F-decorated O vacancy near the interface of amorphous HfO₂ on amorphous SiO₂, at a depth of 1.5 Å in amorphous SiO₂ from interface 1; HISS (remark: one site in one model; the same calculation in HSE06 missed its lab check); transition level above valence band of amorphous HfO2 (+1/-1): 5.44 eV